La-doped rutile TiO2 with 2 La replacing Ti and 1 O vacancy per 16 formula units, relaxed to zero stress, lowest-energy configuration sampled, SG P1; DD-PBE0 on r2SCAN+rVV10 geometries (remark: not checked against measurements; the rutile cell is partly reconstructed; the rutile cell can't hold a distortion that may lower it); computed Eg: 3.64 eV
antipolar orthorhombic (Pbca) ZrO2 with Ce on 12.5% of the cation sites, stress-free, one quasi-random Zr28Ce4O64 cell; HSE06 on r2SCAN+rVV10 geometries (remark: not checked against measurements); computed Eg (counting any defect levels): 3.98 eV